Simulation summary

| compound | space group | system | theory | remark | result |
|---|---|---|---|---|---|
| K1 P1 Zn1 | P63/mmc, #194 | germanium incorporated on the phosphorus sublattice (GeP), sublattice concentration 1/8 | r²SCAN+rVV10 | doubtful: the moment doesn't fit the electron count, so bands are partly filled on this k-mesh | net magnetic moment of the simulation cell (spin only) 0.556 μ_B; maximum local spin moment 0.116 μ_B |
| Fe1 Hf1 P1 (100) surface | Pnma, #62 | 9.3 Å thick film | r2SCAN meta-GGA | - | vacuum work function 4.79 eV |
| Nb2Si3C5 | P3m1 | Sb substituting for Si (site 3 of 3), 16.7% Sb | DFT (PBEsol) | - | D(E) averaged from about 0.4 eV below to about 0.4 eV above EF 0.285 states/eV per atom |
| Cu2 Gd1 In1 | - | (110)-cut slab, ~9 Å thick, outermost Gd replaced by Lu | HSE06 hybrid DFT | - | vacuum work function 3.78 eV |
| Zr3Pd5 | P4/mmm | Cd substituting for Pd (site 2 of 3), 1 in 20 | vdW-DF2 | - | D(E) averaged from about 0.4 eV below to about 0.4 eV above EF 0.667 states/eV per atom |
| Ru1 Sn2 | I4/mcm, #140 | - | MS0 | - | D(E) averaged from about 0.4 eV below to about 0.4 eV above EF 0.636 states/eV per atom |
| Mg5 N4 Zn1 | Pmmn, #59 | silicon incorporated on the nitrogen sublattice (SiN) (6-fold site), sublattice concentration 1/16 | TASK | - | net magnetic moment of the simulation cell (spin only) 0.974 μ_B; maximum local spin moment 0.200 μ_B |
| Cu1 In1 S3 Sr1 | Cmcm, #63 | neutral antisite indium on the strontium sublattice (InSr), 36-atom cell, chemical potentials of the pure elements | AM05 | doubtful: it includes the strain energy of another functional's geometry | ΔEf 3.95 eV |
| Ni1 P1 Ta1 (010) surface | Pnma, #62 | 7.1 Å thick film | DFT-LDA | - | D(E) averaged from about 0.2 eV below to about 0.2 eV above EF 0.639 states/eV per atom |
| Nb2W2CN3 | P3m1 | - | PET-OMat-S (machine-learned potential) | - | formation energy -0.66 eV atom⁻¹ |
| La1 Ti2 Zn9 | C2/m, #12 | neutral vacant titanium site (VTi), 36-atom cell, chemical potentials of the pure elements | WC | doubtful: it includes the strain energy of another functional's geometry | ΔEf 2.93 eV |
| Ca3 O12 Sr1 Zr4 | Pm, #6 | - | r2SCAN meta-GGA | - | ρ_calc 4.806 g/cm³; mean NN distance 2.155 Å; unit-cell edge length a 5.643 Å; lattice parameter b 8.074 Å; lattice constant c 5.799 Å; β (conventional cell) 90.09 ° |